According to GGA-PBEsol, CdInAlO4 [R3m] has a lowest zone-centre optic mode frequency (negative when imaginary) of 68.64 cm-1. According to MACE-MPA-0 (machine-learned potential), La₃GeN₃O₂ [#42] has a lowest zone-centre optic mode frequency (negative when imaginary) of -70.34 cm-1.